At the PET-OMat-S (machine-learned potential) level, InGa7Se8 (P-42m) shows a volume of 25 Å³/atom.

At the r2SCAN meta-GGA level, O incorporated on the C sublattice in Zr3CN (R3c) (1 in 6) shows a density of states within about 0.4 eV of the Fermi level of 0.543 states/eV per atom.

According to r2SCAN meta-GGA, a neutral Si-on-Ni antisite in CoNi2Si6 (cobalt nickel silicide) (P-3m1) (36-atom cell, from the pure elements) (remark: doubtful: it includes the strain energy of another functional's geometry) has a formation energy of 3.6 eV.

According to r2SCAN meta-GGA, Sn incorporated on the vanadium sublattice (site 2 of 2) in a sheet of V2MoO8 (vanadium molybdenum oxide) (1 in 6) (remark: doubtful: it includes the strain energy of another functional's geometry) has a substitution energy of 5.6 eV.